otherwise clean InP(110) surface, reaction Al(CH3)2* → AlCH3* + CH3* (decomposition of an adsorbed fragment; the group's CH3 moves to a surface In atom that is bonded to its site, and its Al atom bonds to a surface P atom that is two bonds from its site) at two bonded surface atoms (In-CH3 and P-Al(CH3)2), A = 1.47 nm² per surface cell
functional: r2SCAN+rVV10
remark: the surface rearranged as it relaxed
Bader atomic charge Q(P) of the reacting atom in the transition-state structure: -1.34 e
Bader atomic charge Q(In) of the reacting atom in the transition-state structure: 0.96 e
Bader atomic charge Q(Al) of the reacting atom in the transition-state structure: 2.24 e
Bader atomic charge Q(C) of the reacting atom in the transition-state structure: -0.44 e